Simulation summary

compound & system & functional & remark & minimum bond distance r_min(Al–O) [Å] & distance from Al to its farthest bonded O neighbor [Å] & r(Al_surf–O_ads) [Å] \\
\hline
bare non-crystalline Al₂O₃ & surface Al atom (bonded to 4 O, and to O of the adsorbate; 1.1 Å below the adsorbate-free surface's top heavy atom) beside intact adsorbed acetic acid, adsorbed at an areal density of 0.90/nm² & r²SCAN+rVV10 & one small patch, and a learned potential made the glass; at best metastable, as a reacted form is lower & 1.77 & 1.88 & 1.89 \\